Simulation summary

Calculations on mobile holes (h⁺) in AgAlSiTe₄ (space group I4̄, #82) with HSE06 + spin-orbit coupling yield a thermopower at 600 K for a doping level of 1e+18 cm⁻³ of 583 uV/K, a thermopower at 600 K for a doping level of 1e+19 cm⁻³ of 389 uV/K, a thermopower at 600 K for a doping level of 1e+20 cm⁻³ of 222 uV/K and a thermopower at 600 K for a doping level of 1e+21 cm⁻³ of 100 uV/K.

Calculations on negative charge carriers (e⁻) in cesium cyclopentadienide (space group Pnma, #62) with r2SCAN + spin-orbit coupling yield a thermopower at 600 K for a doping level of 1e+18 cm⁻³ of -669 uV/K, a thermopower at 600 K for a doping level of 1e+19 cm⁻³ of -471 uV/K, a thermopower at 600 K for a doping level of 1e+20 cm⁻³ of -278 uV/K and a thermopower at 600 K for a doping level of 1e+21 cm⁻³ of -109 uV/K.

Calculations on mobile holes (h⁺) in In₃AlN₄ (space group Cm, #8) with HSE06 + spin-orbit coupling yield a thermopower at 600 K for a doping level of 1e+18 cm⁻³ of 666 uV/K, a thermopower at 600 K for a doping level of 1e+19 cm⁻³ of 469 uV/K, a thermopower at 600 K for a doping level of 1e+20 cm⁻³ of 284 uV/K and a thermopower at 600 K for a doping level of 1e+21 cm⁻³ of 152 uV/K.

With r2SCAN + spin-orbit coupling, we obtain for mobile holes (h⁺) in MgCdSeS (space group R3m, #160) a thermopower at 600 K for a doping level of 1e+18 cm⁻³ of 591 uV/K, a thermopower at 600 K for a doping level of 1e+19 cm⁻³ of 395 uV/K, a thermopower at 600 K for a doping level of 1e+20 cm⁻³ of 210 uV/K and a thermopower at 600 K for a doping level of 1e+21 cm⁻³ of 91 uV/K.

With HSE06 + spin-orbit coupling, we obtain for mobile holes (h⁺) in tungsten digermanide (space group I4/mmm, #139) a thermopower at 600 K for a doping level of 1e+18 cm⁻³ of -13 uV/K, a thermopower at 600 K for a doping level of 1e+19 cm⁻³ of -13 uV/K, a thermopower at 600 K for a doping level of 1e+20 cm⁻³ of -10 uV/K and a thermopower at 600 K for a doping level of 1e+21 cm⁻³ of 14 uV/K.

Calculations on negative charge carriers (e⁻) in IrGa₃ (space group P4₂/mnm, #136) with HSE06 + spin-orbit coupling yield a thermopower at 600 K for a doping level of 1e+18 cm⁻³ of 28 uV/K, a thermopower at 600 K for a doping level of 1e+19 cm⁻³ of 14 uV/K and a thermopower at 600 K for a doping level of 1e+20 cm⁻³ of -73 uV/K.

With HSE06 + spin-orbit coupling, we obtain for mobile holes (h⁺) in RuSi₂ (space group Cmce, #64) a thermopower at 600 K for a doping level of 1e+18 cm⁻³ of 379 uV/K, a thermopower at 600 K for a doping level of 1e+19 cm⁻³ of 195 uV/K, a thermopower at 600 K for a doping level of 1e+20 cm⁻³ of 105 uV/K and a thermopower at 600 K for a doping level of 1e+21 cm⁻³ of 82 uV/K.

With HSE06 + spin-orbit coupling, we obtain for holes in Zn2SnTe4 (space group P-42m) a thermopower at 600 K for a doping level of 1e+18 cm⁻³ of -54 uV/K, a thermopower at 600 K for a doping level of 1e+19 cm⁻³ of 259 uV/K, a thermopower at 600 K for a doping level of 1e+20 cm⁻³ of 173 uV/K and a thermopower at 600 K for a doping level of 1e+21 cm⁻³ of 77 uV/K.

With HSE06 + spin-orbit coupling, we obtain for electrons in Zn3Mo2O9 (space group P21/m) (remark: The electrons are so heavy that they may hop rather than move in bands, which the calculation assumes) a thermopower at 600 K for a doping level of 1e+18 cm⁻³ of -757 uV/K, a thermopower at 600 K for a doping level of 1e+19 cm⁻³ of -558 uV/K, a thermopower at 600 K for a doping level of 1e+20 cm⁻³ of -360 uV/K and a thermopower at 600 K for a doping level of 1e+21 cm⁻³ of -166 uV/K.

With HSE06 + spin-orbit coupling, we obtain for mobile holes (h⁺) in ZnAl₂GeN₄ (space group I4̄2m, #121) a thermopower at 600 K for a doping level of 1e+18 cm⁻³ of 774 uV/K, a thermopower at 600 K for a doping level of 1e+19 cm⁻³ of 576 uV/K, a thermopower at 600 K for a doping level of 1e+20 cm⁻³ of 380 uV/K and a thermopower at 600 K for a doping level of 1e+21 cm⁻³ of 202 uV/K.

With r2SCAN + spin-orbit coupling, we obtain for negative charge carriers (e⁻) in GaAl₂(PO₄)₃ (space group C2, #5) a thermopower at 600 K for a doping level of 1e+18 cm⁻³ of -518 uV/K, a thermopower at 600 K for a doping level of 1e+19 cm⁻³ of -322 uV/K and a thermopower at 600 K for a doping level of 1e+20 cm⁻³ of -142 uV/K.

Calculations on mobile holes (h⁺) in LiNdGe (space group P6̄2m, #189) with r2SCAN + spin-orbit coupling (remark: The undoped crystal's own electrons and holes change the coefficient by 10 μV/K or more up to 10²⁰ per cm³ at 300 K, up to 10²⁰ at 600 K and up to 10²¹ at 900 K, and the second set's often at heavier doping and lower temperature too. Those values, of which some even have their sign reversed, hang on the overlap, and on giving electrons and holes the same relaxation time. r2SCAN can close a real gap. In the DFT code and without spin-orbit coupling, HSE06 gives these bands no gap) yield a thermopower at 600 K for a doping level of 1e+18 cm⁻³ of -42 uV/K, a thermopower at 600 K for a doping level of 1e+19 cm⁻³ of -33 uV/K, a thermopower at 600 K for a doping level of 1e+20 cm⁻³ of 57 uV/K and a thermopower at 600 K for a doping level of 1e+21 cm⁻³ of 101 uV/K.

With r2SCAN + spin-orbit coupling, we obtain for mobile holes (h⁺) in Sr₂TiO₃F₂ (space group P4/nmm, #129) a thermopower at 600 K for a doping level of 1e+18 cm⁻³ of 655 uV/K, a thermopower at 600 K for a doping level of 1e+19 cm⁻³ of 456 uV/K, a thermopower at 600 K for a doping level of 1e+20 cm⁻³ of 258 uV/K and a thermopower at 600 K for a doping level of 1e+21 cm⁻³ of 73 uV/K.

With r2SCAN + spin-orbit coupling, we obtain for electrons in C4H12N12Na2O6 (space group C2/m) (remark: The electrons are so heavy that they may hop rather than move in bands, which the calculation assumes) a thermopower at 600 K for a doping level of 1e+18 cm⁻³ of -754 uV/K, a thermopower at 600 K for a doping level of 1e+19 cm⁻³ of -556 uV/K, a thermopower at 600 K for a doping level of 1e+20 cm⁻³ of -356 uV/K and a thermopower at 600 K for a doping level of 1e+21 cm⁻³ of -143 uV/K.

Calculations on electrons in FeSi4P4 (space group P1) with HSE06 + spin-orbit coupling yield a thermopower at 600 K for a doping level of 1e+18 cm⁻³ of -584 uV/K, a thermopower at 600 K for a doping level of 1e+19 cm⁻³ of -388 uV/K, a thermopower at 600 K for a doping level of 1e+20 cm⁻³ of -206 uV/K and a thermopower at 600 K for a doping level of 1e+21 cm⁻³ of -71 uV/K.

Calculations on negative charge carriers (e⁻) in lead zirconate (space group Amm2, #38) with r2SCAN + spin-orbit coupling yield a thermopower at 600 K for a doping level of 1e+18 cm⁻³ of -532 uV/K, a thermopower at 600 K for a doping level of 1e+19 cm⁻³ of -335 uV/K, a thermopower at 600 K for a doping level of 1e+20 cm⁻³ of -153 uV/K and a thermopower at 600 K for a doping level of 1e+21 cm⁻³ of -47 uV/K.